Computed values

## VC in Cmcm
DFT (PBEsol) results
a: 2.981 Å
cell length b: 7.556 Å
lattice parameter c: 2.916 Å
D_calc: 6.366 g/cm3
average nearest-neighbour interatomic distance: 1.986 Å
shortest V nearest-neighbor distance: 2.147 Å
lab value: VC (cubic, Fm-3m): density = 5.71 g/cm³ (theoretical density)

## Ir2PtNi in Pmm2
PBEsol+DMFT results
calculated bandgap energy: 0.00 eV

## Mg3Al2S5Se in R3
DFT (r2SCAN) results
conduction-band effective mass: 0.32 m_e

## PbGa2Te4 in Cccm
PET-OMat-S (machine-learned potential) results
enthalpy of formation: -0.34 eV/atom

## C3H12InN in R3m
HSE06+D3(BJ) results
cell volume per atom: 10.3 Å3/atom

## HfPtO4 in C2/m
r2SCAN+D3(BJ) results
harmonic average of the effective mass of holes over crystal directions: 1.615 m_e
E − E(I41md): 178.3 meV/atom

## W2MoSe6 in P-6m2, (0001) in-plane biaxial strain of +0.75%
HSE06+D3 results
out-of-plane strain normal to (0001): -0.280 %

## C7H8N4Te in P2_1, (010) in-plane biaxial strain of -1%
r2SCAN+D3(BJ) results
remark: doubtful
harmonic average of the effective mass of holes over crystal directions: 3.884 m_e

## Cr2InTaO6 in R3
DFT (LDA) results
remark: doubtful: it includes the strain energy of another functional's geometry
enthalpy of formation: -2.11 eV/atom

## LaPt4Ag in F-43m
DFT (PBEsol) results
VRH Poisson's ratio: 0.327
aggregate compressional wave velocity VP: 4.185 km/s
S-wave velocity of the polycrystalline material: 2.121 km/s
Debye characteristic temperature from elastic data: 269.6 K

## Sn2SeTe, sheet, -1% biaxial strain in its plane
hybrid DFT (HSE06) results
calculated minimum direct band gap: 1.182 eV
harmonic average of the effective mass of holes over crystal directions: 0.158 m_e
strain energy Es: 1.698 meV/atom
mean in-plane stress (σxx + σyy)/2 (negative in compression): -0.521 N/m

## Cs2NiBr5 in P4/mmm
rMS-RPBEl results
magnetization M: 0.00 μB per atom

## LuInO3 in R3c, on the lattice of LuBiO3
DFT (r2SCAN) results
conduction-band effective mass: 0.29 m_e

## Cu3P2O8 in P-1
DFT (r2SCAN) results
remark: not the ground state
enthalpy of formation: -1.66 eV/atom
lab value: formation enthalpy = -2231.4 kJ/mol (298 K)

## In3O in R-3c
vdW-DF2 results
average DOS within approximately ±0.2 eV of the Fermi level: 0.310 states/eV per atom

## CsTcBr6 in R-3m, using the CsTcCl6 cell parameters
DFT (PBEsol) results
average DOS within approximately ±0.2 eV of the Fermi level: 0.796 states/eV per atom

## In5GaAlP7 in R3m, (0001) in-plane biaxial strain of -2.4%
DFT (PBEsol) results
cell volume per atom: 23.1 Å3/atom

## Hf2SnS2Se4 in P3m1, pressurized to 2 GPa
GLLB-SC results
conduction-band effective mass: 0.45 m_e

## Fe2PtAl3 in P4/mmm
DFT (r2SCAN) results
cell volume per atom: 12.3 Å3/atom

## ordered SrCd1.5Zn0.5Ga2 in P-4m2
DFT (PBEsol) results
D_calc: 6.385 g/cm3
average nearest-neighbour interatomic distance: 2.805 Å
a: 4.408 Å
lattice parameter c: 11.47 Å
d_avg (Cd site to first-shell neighbours): 2.696 Å

## VGaF3 in Pm-3m, (001) in-plane biaxial strain of -1%
hybrid DFT (HSE06) results
cell volume per atom: 14.0 Å3/atom

## Zn2SbNi3O8 in R-3m
PBEsol+SOC results
remark: not the ground state
magnetization M: 0.36 μB per atom

## CdPbTe2 in P4/mmm
DFT (r2SCAN) results
cell volume per atom: 31.5 Å3/atom

## AsSeF in P2_1
r2SCAN+D3(BJ) results
conduction-band effective mass: 0.57 m_e

## CClN in Pmmn, using the CBrN cell parameters
HSE06+D3 results
average nearest-neighbour interatomic distance: 1.307 Å
d_avg (Cl site to first-shell neighbours): 1.607 Å

## TiCu2Ga5 in I4/mmm
DFT (PBEsol) results
calculated bandgap energy: 0.00 eV

## ScTaS4 in P2/m, (100) in-plane biaxial strain of +2.4%
HSE06+D3 results
cell volume per atom: 22.4 Å3/atom

## Nb2W4C3N3 in P3m1
DFT (LDA) results
remark: doubtful: it includes the strain energy of another functional's geometry
enthalpy of formation: -0.59 eV/atom

## PtSeO4 in Cmcm
r2SCAN+rVV10 results
harmonic average of the effective mass of holes over crystal directions: 2.326 m_e

## C23H6F10O2S2 in P-1, pressurized to 1 GPa
HISS results
calculated minimum direct band gap: 1.997 eV

## Mn5Fe2Co7 in P4/mmm
DFT (PBEsol) results
D_calc: 8.538 g/cm3
average nearest-neighbour interatomic distance: 2.427 Å
a: 2.810 Å
lattice parameter c: 19.67 Å
d_avg (Co site to first-shell neighbours): 2.586 Å

## Hf2S2TeSe in Pmc21
r2SCAN+rVV10 results
remark: doubtful: it includes the strain energy of another functional's geometry
enthalpy of formation: -1.56 eV/atom